First-principles data

SrScAgTe3 (space group P21/m) by DFT-PBEsol → lowest optical phonon at the zone centre (negative if imaginary) 35.29 cm⁻¹